hexagonal close-packed Ru, applied [0001]–[11̄00] shear of +3.38% | MACE-MPA-0 (machine-learned potential) (remark: without LO-TO splitting) | highest zone-center phonon: 211 cm⁻¹
ordered Mg₀.₇₅Zn₀.₂₅O (Pm3̄m) | GW (G0W0@PBE) | theoretical band gap: 4.45 eV
VAsCl (P3m1) | PBE+D3(BJ) | magnetic moment: 0.07 μB per atom
MnCoSb₄ (P2/m) | PET-OMat-S (machine-learned potential) | formation energy: -0.08 eV per atom
TiWN2 (P-6m2) | PBEsol | resistivity times mean free path, ρλ (in the basal plane): 27.32 10⁻¹⁶ Ω m² | resistivity times mean free path, ρλ (along c): 73.86 10⁻¹⁶ Ω m²
HfTi₂VO₈ (Pm) | r²SCAN | lattice constant a: 4.615 Å | lattice constant b: 3.043 Å | lattice constant c: 9.240 Å | density: 5.798 g/cm³ | mean distance to the nearest neighbour: 1.917 Å | β of the conventional cell: 90.06 °
Li₈HfO₆ (R3̄), (0001) in-plane biaxial strain of +3% | HSEsol | theoretical band gap: 6.91 eV
InTiCN (R3m) | PET-MAD-S 1.6 (machine-learned potential) | formation energy: -0.29 eV per atom
GeHf₂O₆ (C2) | PBEsol | mean distance from the Hf site to its 4 nearest neighbours: 1.985 Å
K₃Sr (Pm3̄m) | SCAN | formation energy: 0.11 eV per atom
In₃PSb₂ (P3m1) | PBEsol | volume: 31.4 Å³ per atom
GeSSe (P2/m) | PBE+D3(BJ) (remark: doubtful) | density of states within about 0.2 eV of the Fermi level: 0.121 states/eV per atom